RPBE//r2SCAN+rVV10 run on amorphous Si₂N₂O surface bearing 1.7 NH₂ groups, 3.4 OH groups and 3.4 NH groups per square nanometer, etch step (*NH)2(*O)Si(OH) + HF(g) + NH3(g) → (*NH)2SiF(OH) + *OH + NH3(g) (HF breaking the Si-O back bond, with NH3 as the proton's relay), Si site, starting coordination 2 O (1.62, 1.66 Å) + 2 N (1.70, 1.73 Å), rupture of the 1.66 Å bond, lateral cell area 1.18 nm² (remark: r2SCAN+rVV10 missed its lab check on barriers; a higher saddle may lie on the way; its edge-sharing tetrahedra may be unusually reactive; one patch of a glass that a learned potential made; one site of one small amorphous model; the surface is metastable, as it has a lower form) finished: E(TS) − E(separated reactants) = 0.66 eV, reverse activation energy relative to the adsorbed products = 1.34 eV
rev-vdW-DF2 on r2SCAN+rVV10 geometries run on hydrogen-free silicon oxycarbide glass with 9 atomic percent carbon (simulated as Si₄₂C₁₀O₆₄), reaction Si-C + HCl → Si-Cl + H-C of one molecule with one Si-C bond, one typical bond, r(Si–C) = 1.89 Å, CN(attacked Si) = 3 O + 1 C, CN(leaving C) = 4 Si, θ at C = 107°, 114°, 117° relative to the bond (remark: barely checked against measurements; the glass is a bond-switching model; probably about 0.2 eV too low, to judge by coupled cluster on molecules) finished: energy of the transition state with respect to the separated reactants (free molecule and glass) = 2.82 eV, E_act with respect to the molecule's most favorable state next to the bond = 1.80 eV
HSE06-D3(BJ)//r2SCAN+rVV10 with a CCSD(T) cluster correction run on α-cristobalite SiO2(101) with 4.9 single silanols per nm², etch step (*NH)SiF3 + HF(g) + H2O(g) → *NH2 + H2O(g) + SiF4(g) (HF breaking the last Si-N back bond, with H2O as the proton's relay), 1.63 nm² cell (remark: r2SCAN+rVV10 missed its lab check on barriers; a lower path may exist; the reference surface relaxed to a lower form) finished: E(TS) − E(separated reactants) = 0.00 eV
HSE06-D3(BJ)//r2SCAN+rVV10 run on (0001) surface of β-Si₃N₄ covered by 6.0 NH₂ and 6.0 NH per nm², reaction N-SiH(NMe2)2* + NH2 → N-SiH(NH2)(NMe2)* + NMe2 (ligand's substitution by a radical; following N-H* + SiH(NMe2)3 → N-SiH(NMe2)2* + HNMe2; the grafted Si is bonded to one NH of the surface), slab model with a 1.50 nm² lateral cell (remark: not checked against measurements; a barrierless path may exist) finished: apparent activation energy (TS relative to the separated reactants) = 0.03 eV, reverse activation energy from the adsorbed products = 1.02 eV
PBE0-D3(BJ) on r2SCAN+rVV10 geometries run on organosilicate glass (SiCOH) with CH2 as a quarter of its bridges (modelled as Si32C16O48H32), reaction Si-C + HBr → Si-Br + H-C of one molecule with one Si-C bond, at one 1.84 Å bond picked as typical, with the attacked Si bonded to 3 O and 1 C, and the leaving C to 2 H and 2 Si at angles of 110°, 110° and 110° to the bond (remark: barely checked against measurements; the glass is a bond-switching model; probably about 0.2 eV too low, to judge by coupled cluster on molecules) finished: energy of the transition state with respect to the separated reactants (free molecule and glass) = 1.78 eV, E_act with respect to the molecule's most favorable state next to the bond = 2.33 eV
r2SCAN+rVV10 run on amorphous La₂O₃ network, reaction La-O + H2O → La-OH + H-O of one molecule with one La-O bond, one typical reaction site, bond length 2.34 Å, first shell of the attacked La: 7 O, of the leaving O: 4 La at 96°, 102° and 102° to the bond (remark: barely checked against measurements; a learned potential made the glass; other bonds change too; probably about 0.2 eV too low, to judge by coupled cluster on molecules; the search is unsure in glasses with a metal; the attacked bond doesn't fully break) finished: energy of the transition state with respect to the separated reactants (free molecule and glass) = 0.20 eV
r2SCAN on r2SCAN+rVV10 geometries run on amorphous GeSe₂ network, reaction Ge-Se + HF → Ge-F + H-Se of one molecule with one Ge-Se bond, a single 2.4 Å bond, picked for its low product energy, between the attacked Ge (bound to 4 Se) and the leaving Se (bound to 2 Ge, bond angle 79°) (remark: barely checked against measurements; a learned potential made the glass; probably about 0.2 eV too low, to judge by coupled cluster on molecules; the highest of 2 saddles) finished: energy of the transition state with respect to the separated reactants (free molecule and glass) = 0.93 eV, E_act with respect to the molecule's most favorable state next to the bond = 1.19 eV
HSE06-D3(BJ)//r2SCAN+rVV10 run on dimer-reconstructed Si(100)-(2×1) surface with each dimer atom capped by one Cl, etch step (*Si)2SiCl2 + Br(g) → (*Si)SiBrCl2 + *Si• (Br• breaking the Si-Si back bond; once the site has reacted with 1 Cl2), periodic surface cell, 1.18 nm² in area (remark: this method missed its lab check on barriers; includes the strain of a crowded layer; semilocal DFT tends to lower or remove radicals' barriers; the path was followed in a higher electronic state; without the halogen atom's spin-orbit coupling) finished: energy of the transition state relative to the isolated reactants = -0.07 eV
rev-vdW-DF2 on r2SCAN+rVV10 geometries run on amorphous GeSe network, reaction Ge-Ge + H2S → Ge-SH + H-Ge of one molecule with one Ge-Ge bond, representative 2.6 Å Ge–Ge bond, attacked Ge with 3 Se + 1 Ge neighbours, leaving Ge with 2 Se + 1 Ge at 94° and 103° to the bond (remark: barely checked against measurements; a learned potential made the glass; probably about 0.2 eV too low, to judge by coupled cluster on molecules; the attacked bond doesn't fully break) finished: energy of the transition state with respect to the separated reactants (free molecule and glass) = 1.78 eV
rev-vdW-DF2 on r2SCAN+rVV10 geometries run on non-crystalline SiC hydrogenated to 42 at.% H (cell formula Si₄₀C₄₄H₆₀), reaction Si-C + HCl → Si-Cl + H-C of one molecule with one Si-C bond, one typical bond, r(Si–C) = 1.95 Å, CN(attacked Si) = 1 H + 3 C, CN(leaving C) = 4 Si, θ at C = 108°, 109°, 110° relative to the bond (remark: barely checked against measurements; the glass is a bond-switching model; probably about 0.2 eV too low, to judge by coupled cluster on molecules; the highest of 2 saddles; a higher saddle may lie on the way) finished: energy of the transition state with respect to the separated reactants (free molecule and glass) = 2.88 eV, E_act with respect to the molecule's most favorable state next to the bond = 2.09 eV
r2SCAN on r2SCAN+rVV10 geometries run on silicon-rich hydrogenated amorphous silicon nitride (SiN:H) with 13% H (modelled as Si52N56H16), reaction Si-Si + H2 → Si-H + H-Si of one molecule with one Si-Si bond, at one 2.43 Å bond picked as typical, with the attacked Si bonded to 1 H, 2 N and 1 Si, and the leaving Si to 3 N and 1 Si at angles of 91°, 98° and 145° to the bond (remark: barely checked against measurements; the glass is a bond-switching model; other bonds change too; probably about 0.2 eV too low, to judge by coupled cluster on molecules) finished: energy of the transition state with respect to the separated reactants (free molecule and glass) = 2.34 eV, E_act with respect to the molecule's most favorable state next to the bond = 2.30 eV
PBE0-D3(BJ) on r2SCAN+rVV10 geometries run on Si₄₀O₄₀N₁₈C₁₀H₁₄ model of amorphous SiOCN with 11 at.% hydrogen, reaction Si-O + CH3OH → Si-OCH3 + H-O of one molecule with one Si-O bond, scission of a representative 1.64 Å bond, with 2 O and 2 C around the attacked silicon and 2 Si subtending 120° at the leaving oxygen (remark: barely checked against measurements; the glass is a bond-switching model; other bonds change too; probably about 0.2 eV too low, to judge by coupled cluster on molecules; the attacked bond doesn't fully break) finished: energy of the transition state with respect to the separated reactants (free molecule and glass) = 1.99 eV, E_act with respect to the molecule's most favorable state next to the bond = 2.72 eV